DFT results

r²SCAN+rVV10 gives vacant O site near the boundary between non-crystalline ZrO2 and non-crystalline Al2O3 (5.4 Å into the amorphous ZrO2 from interface 1, total charge 0, reaction: the O vacancy + H2 → 2 H on its cations) (remark: one path at one site in one model; the H2 is bound to the site; a doubtful saddle; no saddle lies above both ends; more than one step, with one saddle converged; not checked against measurements) an energy of the transition state relative to the neutral site alone and H2 in the gas of -0.06 eV.
RPBE predicts that oxygen vacancy near the a-SiO2/a-InGaZnO4 interface (model 2) (6.4 Å into the amorphous InGaZnO4 from interface 2, total charge 0, reaction: the O vacancy + H2 → 2 H on its cations) (remark: one path at one site in one model; HSE06 and r2SCAN have different tops; not checked against measurements) has an energy of the transition state relative to the neutral site alone and H2 in the gas of 2.20 eV.
r²SCAN+rVV10 predicts that vacant O site near the boundary between non-crystalline Hf0.5Zr0.5O2 and non-crystalline SiO2 (1.2 Å into the amorphous Hf0.5Zr0.5O2 from interface 1, total charge 0, reaction: the O vacancy + H2 → 2 H on its cations) (remark: one path at one site in one model; the H2 is bound to the site; not checked against measurements) has an energy of the transition state relative to the neutral site alone and H2 in the gas of 0.49 eV and an energy of the final state relative to the neutral site alone and H2 in the gas of -1.39 eV.